Simulation summary

The (110) surface of Ge2SnTe4 (C2/m) (15.5 Å film) was studied in r2SCAN meta-GGA, where its WF equals 4.91 eV. orthorhombic Ca2AgN(110) (Cmcm) (10.4 Å film) was studied in DFT-LDA, where its WF equals 2.75 eV. Within r2SCAN meta-GGA, cubic TbTl3(111) (Pm-3m) (5.4 Å film) (remark: not the ground state) is found to have a WF of 3.43 eV. Within r2SCAN meta-GGA, rhombohedral Mg3ZrCu4(10-10) (R-3m) (3.8 Å film) is found to have a WF of 3.39 eV.